DFT results

Ca4MgAu in F-43m, neutral Mg vacancy, Mg-rich; r2SCAN; defect formation energy: 1.02 eV
monoclinic Hf5 N3 Zr1 in C2/m, neutral missing N atom (VN), N-rich; r2SCAN; defect formation energy: 3.88 eV
rhombohedral O3 Sn1 Zr1 in R-3, neutral missing Zr atom (VZr), Zr-rich; r2SCAN; defect formation energy: 11.71 eV
hexagonal La1 Pd1 Tl1 in P-62m, neutral missing Pd atom (VPd), Pd-rich; r2SCAN; defect formation energy: 1.30 eV
hexagonal In1 Lu3 N2 in P63/mmc, neutral missing N atom (VN), N-rich; r2SCAN; defect formation energy: 4.95 eV
hexagonal Hf3 N2 Zr1 in P63/mmc, neutral missing N atom (VN), N-rich; r2SCAN; defect formation energy: 3.82 eV
cubic Mg3 N1 Sb1 in Pm-3m, neutral missing N atom (VN), N-rich; r2SCAN+rVV10; defect formation energy: 3.34 eV
orthorhombic Ag1 N1 Zr3 in Cmcm, neutral missing N atom (VN), N-rich; r2SCAN; defect formation energy: 4.79 eV
orthorhombic N3 Ta1 Zn2 in Cmc21, neutral missing Ta atom (VTa), Ta-rich; r2SCAN; defect formation energy: 8.13 eV
orthorhombic Ga1 O6 Y3 in Cmc21, neutral missing O atom (VO), O-rich; HSE06; defect formation energy: 4.85 eV
cubic Ag1 Mg1 in Pm-3m, neutral missing Mg atom (VMg), Mg-rich; LDA; defect formation energy: 1.74 eV
trigonal La1 O6 Rh1 Te1 in P-31c, neutral missing O atom (VO), O-rich; HSE06; defect formation energy: 3.26 eV
hexagonal Cr3 Li2 O8 Sb1 in P63mc, neutral missing O atom (VO), O-rich; r2SCAN+U; defect formation energy: 4.64 eV
rhombohedral Ge1 In2 Te1 in R-3m, neutral missing Te atom (VTe), Te-rich; r2SCAN+rVV10; defect formation energy: 1.21 eV
hexagonal tungsten dinitride in P6422, neutral missing N atom (VN), N-rich; r2SCAN; defect formation energy: 2.43 eV
cubic Al16 Pd7 Zr6 in Fm-3m, neutral missing Pd atom (VPd), Pd-rich; r2SCAN; defect formation energy: 2.85 eV
orthorhombic N4 Sr3 W1 in Pmn21, neutral missing N atom (VN), N-rich; r2SCAN; defect formation energy: 3.07 eV
orthorhombic sodium triniobate in Ibam, neutral missing O atom (VO), O-rich; r2SCAN; defect formation energy: 3.88 eV
tetragonal Be1 Hg3 Se4 in I-42m, neutral missing Se atom (VSe), Se-rich; r2SCAN+rVV10; defect formation energy: 1.58 eV
monoclinic Hf3 N4 Sc1 in C2/m, neutral missing N atom (VN), N-rich; r2SCAN; defect formation energy: 3.81 eV
rhombohedral C2 Mo1 Ti1 in R-3m, neutral missing C atom (VC), C-rich; r2SCAN; defect formation energy: -0.31 eV
monoclinic Hf1 Mo1 O4 in C2/m, neutral missing O atom (VO), O-rich; r2SCAN; defect formation energy: 4.65 eV
cubic O12 Sr3 Ta4 in Im-3, neutral missing O atom (VO), O-rich; r2SCAN; defect formation energy: 6.99 eV
cubic Au1 Ga2 in Fm-3m, neutral missing Ga atom (VGa), Ga-rich; r2SCAN; defect formation energy: 0.91 eV